Calculated properties

Sr4CoAg3 (R-3m) was studied in r²SCAN (remark: not the ground state), where its net magnetic moment equals 0.19 μB/atom.
Within vdW-DF, SrNiMnGe2 (I-4m2) (lattice parameters set to SrPdMnGe2 values) is found to have a net magnetic moment of 0.59 μB/atom.
MnC18N5H16O4 (P-1) was studied in rVV10, where its net magnetic moment equals 0.09 μB/atom.
Within r²SCAN, ZrNi8 (I4/mmm) (FM spin arrangement) is found to have a net magnetic moment of 0.36 μB/atom.
Mg2GdLi (I4/mmm) (lattice parameters set to Mg2GdAg values) was studied in r²SCAN, where its net magnetic moment equals 0.00 μB/atom.
Within r²SCAN+rVV10, Nb2MoSe4Te2 (P3m1) is found to have a net magnetic moment of 0.19 μB/atom.
Co3Pd5 (P4/mmm) (-3% biaxial strain in the (001) plane) was studied in r²SCAN, where its net magnetic moment equals 0.95 μB/atom.
FeBiO4 (I41/a) was studied in r²SCAN-L, where its net magnetic moment equals 0.50 μB/atom.
Within rev-vdW-DF2, VFe2Ni5 (I4/mmm) (remark: doubtful) is found to have a net magnetic moment of 0.75 μB/atom.
CuV3O8 (C2/m) (+1% biaxial strain parallel to (010), zero out-of-plane strain) was studied in HSE (remark: doubtful: the result may have an error that comes from the set-up or the analysis), where its net magnetic moment equals 0.00 μB/atom.
Mn13Fe3 (Amm2) ((100)-plane biaxial strain: +1.2%) was studied in GGA-PBEsol (remark: doubtful), where its net magnetic moment equals 0.07 μB/atom.
Within WC, TiNiCo2 (P4/mmm) is found to have a net magnetic moment of 0.38 μB/atom.
PtNO2F6 (Cmmm) (at 8 GPa) was studied in rev-vdW-DF2, where its net magnetic moment equals 0.10 μB/atom.
Within LDA, NpRu2Ge2 (I4/mmm) is found to have a net magnetic moment of 0.71 μB/atom.
Within v2-sregTM, NiSbO2 (C2221) (FM spin arrangement) is found to have a net magnetic moment of 0.26 μB/atom.
ZnCuAl4O8 (F-43m) (at 4 GPa) was studied in PBEsol+U, where its net magnetic moment equals 0.07 μB/atom.